Compound & Symmetry & System & Method & Remark & Fermi level above the bulk VBM at which the defect at the core changes between charge states +1 and -1 [eV] \\
\hline
AlAs & F$\bar{4}$3m, cubic & Zn_Al at the Al core of the 30° Shockley partial dislocation, Burgers vector 1/6⟨112⟩, line along ⟨110⟩, glide plane (111), core structure: glide set, with its core atoms paired along the line, one defect per 16.1 Å of line & HSE06 on r2SCAN geometries & not checked against measurements; includes the potential of a charged line, which depends on the cell & 1.46 \\
GaP & F$\bar{4}$3m, cubic & Si_Ga at the P core of the 30° Shockley partial dislocation, Burgers vector 1/6⟨112⟩, line along ⟨110⟩, glide plane (111), core structure: glide set, with its core atoms paired along the line, one defect per 15.4 Å of line & r2SCAN & not checked against measurements; includes the potential of a charged line, which depends on the cell & 0.70 \\